formula	symmetry	case	method	remark	ΔE_sub [eV]
chalcopyrite CdSnAs₂	-	Mg_Sn center, 1 of 8 replaced	r2SCAN+rVV10	doubtful: it includes the strain energy of another functional's geometry	0.48
NaInP	C2/m, No. 12	Ge_P center, 1 of 12 replaced	r2SCAN	-	1.26
Ag₂HgGeS₂Se₂	Fmm2, No. 42	Bi_Se center, 1 of 8 replaced	r2SCAN-L	doubtful: it includes the strain energy of another functional's geometry	1.18
Co₂AlSi₂	P3̄m1, No. 164	Sb_Co center, 1 of 12 replaced	LDA	doubtful: it includes the strain energy of another functional's geometry	5.40
Y4RhNi3	Pmm2	Pt substituting for Ni (site 1 of 3), 1 in 12	PET-OMat-S (machine-learned potential)	-	-1.67
LuCuPbSe₃	Cmcm, No. 63	Hf_Lu center, 1 of 6 replaced	PBEsol	-	1.55
Pt₃In₂	P6₃/mmc, No. 194	Ru_In center (site 3 of 3), 1 of 16 replaced	PBEsol	-	3.04
Ba2CdS3	Pnma	Sr substituting for Ba (10-fold site), 1 in 16	PBEsol	-	0.23
Ca2AgZn3Sn4	C222	Ga substituting for Sn (site 2 of 3), 1 in 12	r2SCAN	-	-0.26
La3Te4	I-43d	Se substituting for Te, 1 in 16	r2SCAN+SOC	doubtful: it includes the strain energy of another functional's geometry	-0.60
Ga₄Al₃P₇	R3, No. 146	O_P center (site 3 of 3), 1 of 21 replaced	LDA	doubtful: it includes the strain energy of another functional's geometry	-0.78
BaCaNi₄Ge₂	P6̄m2, No. 187	Pt_Ni center (6-fold site), 1 of 16 replaced	r2SCAN+rVV10	doubtful: it includes the strain energy of another functional's geometry	-0.69